Calculated properties

ZrSiO4 (I41/amd), interstitial Ti by HSE06 (remark: a lower state may be missing; this method missed its lab check) => highest stable charge 4 e
a-SiOₓ (x = 1.75, Si40O70 model), reaction Si-Si + HBr → Si-Br + H-Si of one molecule with one Si-Si bond, at one 2.38 Å bond picked as typical, with the attacked Si bonded to 3 O and 1 Si, and the leaving Si to 3 O and 1 Si at angles of 107°, 108° and 118° to the bond, in the product by r²SCAN+rVV10 (remark: the glass is a bond-switching model) => Bader charge of the attacked Si 3.12 e, Bader charge of the leaving Si 3.14 e, Bader charge of the molecule's Br -0.68 e, Bader charge of the transferred H -0.67 e
ordered Hf0.5Zr0.5O2 (Pc), Co-for-Hf substitution, polar orthorhombic phase, Hf and Zr in alternate (001) planes, charge -2, spin 3/2, about C1 symmetry, nucleus: Co with 6 O at 2.08 to 2.28 Å, part of the defect and with the most spin by PBEsol on HSE06 geometries (remark: not checked against measurements) => quadrupole coupling eQVzz/h of ⁵⁹Co -72.6 MHz
baddeleyite (ZrO2), Se-for-O substitution, on the O site with 3 Zr neighbours at a mean 2.09 Å, net spin 0 μB at charge +8 and 1 μB at charge +7 by HSE06 (remark: it has rearranged away from the named sites; one charge is never the lowest (negative U); an unsure charge correction; such values missed their lab check) => relaxation energy (charge +8, from the geometry of charge +7) 2.05 eV, Huang Rhys factor (charge +8, from the geometry of charge +7) 51, effective phonon energy (charge +8, along the +8/+7 configuration coordinate) 37 meV, relaxation energy (charge +7, from the geometry of charge +8) 2.02 eV, Huang Rhys factor (charge +7, from the geometry of charge +8) 70, effective phonon energy (charge +7, along the +8/+7 configuration coordinate) 26 meV
CO on Br-precovered Mo(110) (6.2 Br/nm²), 1.12 nm² cell by rev-vdW-DF2 => shortest bond from adsorbate C to surface Mo 2.02 Å, C-O bond length within the adsorbate 1.18 Å
GaN, complex formed by a F-for-N substitution and a F-for-N substitution, charge +1, spin 1/2, about C1 symmetry, nucleus: Ga with 3 N at 1.93 to 1.96 Å, 3.09 Å from the atom with the most spin by HSE06 (remark: this charge is never the stable one; the isotropic part lacks core polarization) => principal ⁶⁹Ga hyperfine value (smallest in size) 505 MHz, principal ⁶⁹Ga hyperfine value (middle in size) 506 MHz, principal ⁶⁹Ga hyperfine value (largest in size) 593 MHz
polar Pca2₁ ZrO2 with cation-site fractions of 6.25% Sr and 12.5% Ta, stress-free, one quasi-random Zr26Ta4Sr2O64 cell, uniform polarization reversal with oxygen crossing the cation planes, through Pbcm by r²SCAN+rVV10 => mean travel of the anions relative to the cations 0.781 Å, effective charge of an anion over its travel -2.00 e
gaseous Cr(CO)5(NCMe), name: (acetonitrile)pentacarbonylchromium by binary-encounter-Bethe (BEB) theory on G0W0 levels//ωB97X-D3(BJ) (remark: not checked against measurements) => total electron-impact ionization cross section at 50 eV 23.8 Å², total electron-impact ionization cross section at 70 eV 26.3 Å², total electron-impact ionization cross section at 100 eV 26.6 Å², total electron-impact ionization cross section at 200 eV 22.6 Å², total electron-impact ionization cross section at 500 eV 14.0 Å², total electron-impact ionization cross section at 1000 eV 8.70 Å²
Ru (P6_3/mmc), ordered alloy with Ag substituting for 1 of 16 Ru atoms, neutral Ru15Ag cell of symmetry P-6m2, in tension along [0001], other stresses relaxed by r2SCAN (remark: run without spin, though a magnetic state lies lower at the highest stress) => true tensile stress (at 12.5% tensile strain) 31.5 GPa, true tensile stress (at 15% tensile strain) 31.6 GPa, true tensile stress (at 17.5% tensile strain) 31.3 GPa, true tensile stress (at 20% tensile strain) 30.2 GPa
amorphous InGaZnO4 with 6.9 OH per nm², reaction O-In(acac)2* + H2O → O-In(OH)(acac)* + Hacac (co-reactant's ligand exchange; following O-H* + In(acac)3 → O-In(acac)2* + Hacac; the grafted In is bonded to two O of the surface), 1.16 nm² cell by rev-vdW-DF2//r²SCAN+rVV10 (remark: r2SCAN+rVV10 missed its lab check on barriers; a higher saddle may lie on the way; one patch of a glass that a learned potential made; the path ends above the lowest product, and the step's own rise may be far lower) => overall barrier (largest rise from any state to a later one, desorption included) 1.97 eV
Ru(EtCp)2 adsorbed on fluorinated anatase TiO2(101), with 5.2 terminal F and 5.2 bridging F per nm², coverage 0.86 per nm², intact by HSE06-D3//r²SCAN+rVV10 (remark: not checked against measurements; the program warned about an electronic state; the gap nearly closes, so it's sensitive to the cell and method) => adsorption energy (negative if bound) -1.01 eV
a shorted capacitor of polar (Pca21) HfO2 (001) between Ti-ended TiN(111) electrodes, 8 cation planes thick, rock-salt TiN strained to fit the film, abrupt single-domain model, polarization counted from cubic fluorite, with 1/2 O removed for each outermost cation at its top interface, polarized toward the top interface, planes counted from the interface that the polarization points away from by r²SCAN+rVV10 (remark: not checked against measurements) => mean cation Bader charge in cation plane 1 2.16 e, mean cation Bader charge in cation plane 2 2.65 e, mean cation Bader charge in cation plane 3 2.66 e, mean cation Bader charge in cation plane 4 2.66 e, mean cation Bader charge in cation plane 5 2.66 e, mean cation Bader charge in cation plane 6 2.65 e
AlN, complex formed by an Y-for-Al substitution and a Zr-for-Al substitution, charge 0, spin 1/2, about Cs symmetry, nucleus: N with 3 Al at 1.88 to 1.90 Å, 1 Zr at 2.15 Å and 1 Y at 2.93 Å, 2.15 Å from the atom with the most spin by r²SCAN on HSE06 geometries => quadrupole coupling eQVzz/h of ¹⁴N -0.83 MHz, net spin on the atom (in its Voronoi cell) 0.066 electrons
bare Cu(111), O atom (in Cl2MoO; bonded to Mo) of the adsorbed product of the step MoO2Cl2 → MoOCl2* + O*, coverage 1.14 per nm² by r²SCAN on r²SCAN+rVV10 geometries (remark: not fully relaxed in its magnetic state; the product may have lower forms) => Bader charge of O (ground state) -0.76 e, Bader charge of O (with the core hole, counting its charge) -0.57 e, adsorbate's gain of Bader electrons with the core hole (which overstates the charge transfer) 0.94
HfO2(-111) (monoclinic, hydroxylated, 2.3 terminal OH nm⁻² + 2.3 bridging OH nm⁻²), F atom (bonded to S; 2.6 Å above the adsorbate-free surface's top heavy atom) of intact adsorbed SF4, coverage 0.76 per nm² by r²SCAN on r²SCAN+rVV10 geometries (remark: partly dissociated, with a bond stretched by over 18%; at best metastable, as a reacted form is lower) => Bader charge of F (ground state) -0.66 e, Bader charge of F (with the core hole, counting its charge) 0.05 e, adsorbate's gain of Bader electrons with the core hole (which overstates the charge transfer) 0.28
V_O close to the interface of SiO2 with unstrained Si0.25Ge0.75(001), 0.4 Å into the Si0.25Ge0.75 from interface 2, at a site bonded to 2 Si, Fermi level at the VBM of Si0.25Ge0.75, against O2 molecules by HISS (remark: one site in one model; not checked against measurements) => formation energy (charge 0) 4.85 eV